Computed values

TiTaN2 in I41/amd, H migration by the interstitial mechanism, at the highest saddle for diffusion within the (001) plane, H next to 1 N by r2SCAN (remark: the real crystal is probably full of vacancies, unlike this ideal one) -> minimum H-N distance 1.27 angstrom, H offset from the nearest ideal N position 1.23 angstrom, jump length λ of the hydrogen atom 0.96 angstrom
amorphous SiO2 surface with an OH density of 4.1 nm⁻², reaction O-H* + O-Sb(OEt)2* → (O)2Sb(OEt)* + EtOH (later ligand exchange; following O-H* + Sb(OEt)3 → O-Sb(OEt)2* + EtOH; the grafted Sb is bonded to one O of the surface), 1.45 nm² slab cell by rev-vdW-DF2//r²SCAN+rVV10 (remark: not checked against measurements; one patch of a glass that a learned potential made) -> ΔE_rxn (separated products) 0.77 eV, reaction energy ΔE before by-product desorption, products adsorbed 0.56 eV, energy of desorption of the gaseous product 0.21 eV
SiH3* on (CH3)3CN-precovered Mo(321), 3.0 (CH3)3CN nm⁻², simulation cell of 1.67 nm² in the surface plane by r²SCAN+rVV10//rev-vdW-DF2 (remark: the same calculation in rev-vdW-DF2 missed its lab check on clean surfaces; the layer has a lower arrangement that the search missed; the search may have missed a lower arrangement of the layer) -> formation energy w.r.t. SiH4(g) + H2(g) -2.88 eV
short-circuited TaN(111)/Pca2_1-Hf0.5Zr0.5O2(001)/TaN(111) heterostructure with each electrode terminated by its Ta plane, 8 cation planes thick, ordered alloy, rock-salt TaN strained to fit the film, abrupt single-domain model, polarization counted from cubic fluorite, with 1/2 N added for each outermost cation at its top interface by PBEsol with a finer k-mesh on r²SCAN+rVV10 geometries (remark: not checked against measurements; an electrode reconstructed) -> net energy change on reversing the polarization from down to up 0.53 J/m2
the reactant complex of the gas-phase protolysis Sb(N(CH3)2)3 + CH3OH → Sb(N(CH3)2)2(CH3O) + HN(CH3)2, singlet by ωB97X-D3(BJ) -> ΔS with respect to the free reactants at 298 K and 1 bar -148.2 J/(mol K), Hirshfeld group charge Q of the atoms originating from the first reactant 0.09 e
baddeleyite (ZrO2), F replacing O neighboring Ti replacing Zr (F_O–Ti_Zr), charge -1, spin 1, on the O site with 3 Zr at a mean 2.09 Å, about C1 symmetry, nucleus: O with 3 Zr at 2.12 to 2.20 Å and 1 Ti at 2.29 Å, 2.29 Å from the atom with the most spin by DD-PBE0 on HSE06 geometries -> a_iso(¹⁷O) 1.81 MHz, anisotropic ¹⁷O hyperfine coupling constant b (A∥ = a + 2b) 0.52 MHz, atomic spin population (Voronoi partitioning) 0.024 electrons
amorphous In-Zn oxide (In:Zn = 1:5), O atom (bonded to 4 Zn at 1.94 to 2.14 Å), defect-free, quenched sample 4 by LAK on r²SCAN geometries (remark: such values missed their lab check; a learned potential made the glass) -> electric quadrupole coupling constant C_Q of the O-17 nucleus 1.19 MHz
single-layer WSe2 with an amorphous HfO2 overlayer, Hf atom (bonded to 1 H at 1.89 Å and 5 O at 2.04 to 2.12 Å; bonded to the added H; 5.4 Å into the amorphous HfO2 from the interface) at interstitial H (charge -1; 6.6 Å into the amorphous HfO2 from the interface) in a stack by HSE06 ΔSCF on HSE06+D3(BJ) geometries (remark: atoms' shifts narrowly missed their lab check; one small model of the interface; includes a wider rearrangement of the stack; the frozen core made Hf's shifts 21% too large in test molecules) -> Hf 4f BE shift (reference: mean peak position inside the amorphous HfO2, defect absent) -0.36 eV